Calculated properties

When the reaction O-W(NtBu)2(NMe2)* + H2O + H2O → O-W(NtBu)2(OH)* + HNMe2 + H2O (co-reactant's ligand exchange; following O-H* + W(NtBu)2(NMe2)2 → O-W(NtBu)2(NMe2)* + HNMe2; the grafted W is bonded to one O of the surface) on α-cristobalite SiO2(101) with 4.9 single silanols per nm² (1.63 nm² cell) is calculated with r2SCAN+rVV10, the lower bound on the transition state's imaginary frequency is 258 cm-1.